Computed values

Task: estimate the r2SCAN meta-GGA result for Al4GaInN8Y2 in C2/m (remark: doubtful: it includes the strain energy of another functional's geometry).
Answer: ΔE_mix vs. P2/m YAl2InN4 and P2/m YAl2GaN4 6.497 meV per atom